amorphous SiOC (9 at.% C, no H, modeled as Si42C10O64), one Ne atom; transition-state theory on PBE0-D3(BJ) on r2SCAN+rVV10 geometries (remark: not checked against measurements; the glass is a bond-switching model; uncertain by an order of magnitude or more; a real film may be far more permeable; in some cells the top is approximate, as no saddle converged); log10 of the permeability in mol/(m s Pa) (dilute gas, 25 °C, median over 5 cells) -18.2; log10 of the permeability in mol/(m s Pa) (dilute gas, 200 °C, median over 5 cells) -16.5; log10 of the permeability in mol/(m s Pa) (dilute gas, 400 °C, median over 5 cells) -15.6; log10 of the permeability in mol/(m s Pa) (dilute gas, 900 °C, median over 5 cells) -14.7
(110)-cut slab of B1-GaN (Fm-3m) with 12 cationic layers and vacuum on both sides, adsorbate-free; r2SCAN+rVV10 (remark: not checked against measurements; it may have no barrier to the lower form; only metastable); mean bond length in cation layer 1 (counted from the surface, mean of both faces) 1.845 Å; mean bond length in cation layer 2 (counted from the surface, mean of both faces) 1.931 Å; mean bond length in cation layer 3 (counted from the surface, mean of both faces) 2.008 Å; mean bond length in cation layer 4 (counted from the surface, mean of both faces) 2.069 Å; mean bond length in cation layer 5 (counted from the surface, mean of both faces) 2.107 Å; mean bond length in cation layer 6 (counted from the surface, mean of both faces) 2.105 Å
absorbed moisture (a single H2O, molecular or as two -OH groups) in amorphous indium-gallium-zinc oxide with a metal atom ratio of 3:1:2, at a site beside a void where it rests at charge 0 as two hydroxyls, with O bonded to Ga at 2.10 Å, In at 2.31 Å, In at 2.42 Å, and O bonded to Ga at 1.93 Å, In at 2.12 Å, Zn at 2.40 Å; HISS (remark: a learned potential made the glass; not checked against measurements, and a related check on crystals missed; one site in one model; includes a lasting rearrangement of the glass); energy as two hydroxyls less that as the whole molecule -0.73 eV
4H-SiC(0001), with one H on each top Si atom, reaction Si-H* + MoOCl4 → Si-(MoOCl4·H)*, 0.98 nm² cell; optB88-vdW//r2SCAN+rVV10 (remark: not checked against measurements; on the hexagonally stacked one of this polytype's two terraces); reaction energy (from the separated reactants to the adsorbed products) -0.42 eV
gaseous NiCl2(py), name: dichloro(pyridine)nickel; r2SCAN-D4//ωB97X-D3(BJ) (remark: not checked against measurements); vertical ionization energy 9.00 eV; vertical electron affinity 1.92 eV; adiabatic electron affinity 1.94 eV; anion vertical detachment energy 2.11 eV
a-SiO2 with an OH site density of 4.1 sites/nm², reaction Mo(CO)6 → Mo(CO)5* + CO at a full inhibitor layer of methanesulfonic acid (bound by MeSO3H + OH* → CH3SO3* + H2O; 3.4 per nm²), less one molecule per cell,, supercell area 1.45 nm², p_gas = 10 Pa; transition-state theory on r2SCAN+rVV10 (remark: not checked against measurements; one patch of a glass that a learned potential made; the slab has a lower form; with estimated vibrations); log10 of the rate constant of desorption of the gaseous product in s⁻¹ (250 °C) 12.1; log10 of the reaction probability per collision (250 °C) -10.4
decomposition of surface-bound CH3CH to surface-bound CH2CH and hydrogen adatom on Mo(110); harmonic transition-state theory on optB88-vdW//rev-vdW-DF2 (remark: the same calculation in rev-vdW-DF2 missed its lab check on barriers); log10 of the forward rate constant in s⁻¹ (200 °C) 11.5; log10 of the forward rate constant in s⁻¹ (300 °C) 11.7; log10 of the forward rate constant in s⁻¹ (400 °C) 12.0; log10 of the backward rate constant in s⁻¹ (300 °C, per site at unit coverages) 5.3
clean InP(001)-(2×4) with surface heterodimers, reaction Si2H6(g) → SiH3* + SiH3* (dissociative adsorption; SiH3 goes to the P atom and SiH3 to the In atom) at the two atoms of one dimer (bare In and bare P), surface cell area 2.77 nm²; transition-state theory on RPBE//r2SCAN+rVV10 (remark: r2SCAN+rVV10 missed its lab check on barriers); log10 of the rate of crossing the barrier in s⁻¹ (from the gas at 1 Torr, per free site, 400 °C) -7.2; log10 of the rate of crossing the barrier in s⁻¹ (from the gas at 1 Torr, per free site, 550 °C) -5.5; log10 of the rate of crossing the barrier in s⁻¹ (from the gas at 1 Torr, per free site, 700 °C) -4.3
gas-phase reaction Ni(CO)3 → Ni(CO)2 + CO; PBE0-D3(BJ) (remark: this method missed its lab check); bond dissociation enthalpy at 298 K 141.9 kJ/mol; reaction entropy at 298 K and 1 bar 150 J/(mol K)
hydroxylated (0001) surface of wurtzite ZnO with 5.6 bridging OH groups per nm², reaction BuSH → SBu* + H* (by S-H scission; BuSH = butanethiol), supercell area 1.08 nm², p_gas = 10 Pa; transition-state theory on optB88-vdW//r2SCAN+rVV10 (remark: r2SCAN+rVV10 missed its lab check on sticking probabilities; includes a rearrangement of the surface; no saddle was found; other bonds change too; the polar slab has an unscreened field; the product can fall back, so it assumes a further step that takes 1 s); log10 of the net rate per site in s⁻¹, ignoring competing reactions (150 °C) 4.4; log10 of the net rate per site in s⁻¹, ignoring competing reactions (250 °C) 3.4; log10 of the net rate per site in s⁻¹, ignoring competing reactions (350 °C) 0.7; log10 of the net rate per site in s⁻¹, ignoring competing reactions (450 °C) -1.3
dissociation step *AlH(CH3)Cl → *AlHCl + *CH3 on the Al-terminated (001) facet of theta-phase CuAl2; harmonic transition-state theory on optB88-vdW//rev-vdW-DF2 (remark: the same calculation in rev-vdW-DF2 missed its lab check on barriers); log10 of the forward rate constant in s⁻¹ (200 °C) 5.7; log10 of the forward rate constant in s⁻¹ (300 °C) 6.8; log10 of the forward rate constant in s⁻¹ (400 °C) 7.6; log10 of the backward rate constant in s⁻¹ (300 °C, per site at unit coverages) 7.8; log10 of the reaction probability per collision from the gas (300 °C) 0.0
reaction Rh(Me-amd)(CO)2* → Rh(CO)2* + Me-amd* on Rh(111), Me-amd: N,N'-dimethylacetamidinate; rev-vdW-DF2 (remark: this method missed its lab check); activation barrier from the adsorbed reactant 0.27 eV; energy of the transition state relative to the gas-phase reactant -3.29 eV
amorphous indium gallium oxide with an atomic In:Ga ratio of 1:1, O atom (bonded to 1 In and 2 Ga; 2.85 Å from the defect) at interstitial H (charge -1; as H on metal; nearest metals In at 1.8 Å, Ga at 2.7 Å, In at 2.8 Å, Ga at 2.9 Å and Ga at 3.1 Å); HSE06 on r2SCAN geometries (remark: such values missed their lab check; a learned potential made the glass; usually not the lowest form at this charge); quadrupole coupling C_Q of ¹⁷O 5.02 MHz
defect complex of an oxygen vacancy and an added fluorine atom near the a-HfO2/a-InGa3Zn2O8 heterointerface, depth in a-HfO2 = 0.1 Å, relative to interface 2; r²SCAN (remark: one site in one model; the defect moves or rebonds away from this site; a lower structure may be missing; not checked against measurements); binding energy (positive if bound) relative to interstitial F 4.0 Å into the amorphous HfO2 (Fermi level at the VBM of amorphous InGa3Zn2O8) -0.11 eV; binding energy (positive if bound) relative to interstitial F 4.0 Å into the amorphous HfO2 (Fermi level at mid-gap of amorphous InGa3Zn2O8) 0.13 eV; binding energy (positive if bound) relative to interstitial F 4.0 Å into the amorphous HfO2 (Fermi level at the CBM of amorphous InGa3Zn2O8) 0.13 eV
inward diffusion of O at the Si-terminated MnP-type RhSi(011) surface, axes b < a < c, 1.3 O atoms/nm², from its most stable site on the surface to that up to 2.15 Å deep; BEEF-vdW + harmonic transition-state theory on rescaled rev-vdW-DF2 geometries and vibrations (remark: not checked against measurements); log10 of the rate constant in s⁻¹ (200 °C) -15.9; log10 of the rate constant in s⁻¹ (300 °C) -10.9; log10 of the rate constant in s⁻¹ (400 °C) -7.4
Si(100)-(2×1), with one NH2 and one H on each dimer, and every NH2 on the same side of the row, band of the rock of CH3 bonded to Si (the 2nd highest in wavenumber of 3 such; 2 modes per cell) at the reacting site after the step N-H* + SiMe3(NMe2) → N-SiMe3* + HNMe2, 1.2 nm² cell; r2SCAN+rVV10 (remark: the product may have lower forms); harmonic wavenumber (intensity-weighted mean) 758 cm-1; harmonic wavenumber with D in place of H 623 cm-1
isolated In atom dissolved in a-SiOC (9% C, no H), total cell charge 0, mean over cells of the lowest-energy site; r²SCAN (remark: the glass is a bond-switching model; charge or spin leaves the guest in some cells); Bader charge of In 0.72 e; net spin moment 1 μB
clean GaN(0001)-2×2 with Ga adatoms, strained by −3.0% in its plane, neutral Al atom on Ga's site, surface cell area 0.99 nm²; HSE06-D3(BJ)//r2SCAN+rVV10 (remark: r2SCAN+rVV10 missed its lab check); segregation energy from the fifth atomic layer to an adatom's place (negative if favourable) 2.35 eV; segregation energy from the fifth atomic layer to the top atomic layer (a site that bears an adatom) (negative if favourable) 0.62 eV; segregation energy from the fifth atomic layer to the top atomic layer (a threefold site) (negative if favourable) 0.37 eV; segregation energy from the fifth atomic layer to the third atomic layer (negative if favourable) -0.08 eV
anatase TiO2 with 1 In for Ti and 1 interstitial H in 8 formula units, lowest arrangement found, stress-free, space group Cm; r2SCAN+rVV10 (remark: not checked against measurements); calculated band gap 2.5 eV
Σ99 (771)[1-10] symmetric tilt grain boundary in fcc Ir; r²SCAN (remark: this method missed its lab check); grain boundary energy 1.354 J/m²; excess volume per area 0.25 Å
the gas-phase reaction AlMe2(OMe) → AlHMe2 + HCHO; transition-state theory on r2SCAN-D4//PBE0-D3(BJ) (remark: not checked against measurements; the saddle lies below the separated products); log10 of the high-pressure rate constant in s⁻¹ (200 °C) -8.3; log10 of the high-pressure rate constant in s⁻¹ (300 °C) -4.1; log10 of the high-pressure rate constant in s⁻¹ (400 °C) -1.5
gas-phase ion-pair formation e⁻ + SiH2(OSiMe3) → SiH2⁻ + OSiMe3⁺ (rearranged) + e⁻; B2GP-PLYP-D3(BJ)//ωB97X-D3(BJ) (remark: not checked against measurements); thermochemical threshold energy at 0 K 9.52 eV
dissociative electron ionisation of isolated In(OH)2 (products: In(OH), OH⁺, 2 e⁻); PBE0-D3(BJ)//ωB97X-D3(BJ) (remark: not checked against measurements); thermochemical threshold energy at 0 K 14.68 eV
intermetallic Zr5CdPb3 (space group No. 193), cell and coordinates from the r²SCAN meta-GGA; LAK; product ρλ of resistivity and mean free path (constant mean free path, along a) 46.8 ×10⁻¹⁶ Ω m²; product ρλ of resistivity and mean free path (constant mean free path, along c) 11.7 ×10⁻¹⁶ Ω m²; product ρλ of resistivity and mean free path (constant mean free path, from the conductivity's mean over directions) 23.4 ×10⁻¹⁶ Ω m²